According to LDA, VSiC2(11-20) [P3m1] (thickness t = 4.7 Å) has a density of states within about 0.2 eV of the Fermi level of 0.394 states/eV per atom.
According to PBEsol, the (010) surface of HfO2 [Pca21] (10.0 Å film) has an ionization energy of 7.14 eV.